PET-OMat-S (machine-learned potential) run on In7N2P4As (space group R3m) finished: elastic modulus C44 = 26.04 GPa, Poisson's ratio (Voigt–Reuss–Hill average) = 0.299, HV (empirical estimate) = 4.465 GPa, vL (polycrystal) = 4.477 km s⁻¹, aggregate shear-wave velocity VS = 2.397 km s⁻¹, Debye temperature ΘD from the average sound velocity = 277.3 K
HSE06 run on Ti2NbPd (space group Fm-3m) finished: average DOS within approximately ±0.2 eV of the Fermi level = 0.895 states/eV per atom, average Fermi velocity = 3.305 10⁵ m/s, modulus of rigidity (Hill average) = 54.43 GPa, modulus of elasticity (Hill average) = 146.8 GPa, elastic modulus C11 = 287.3 GPa, elastic modulus C12 = 97.92 GPa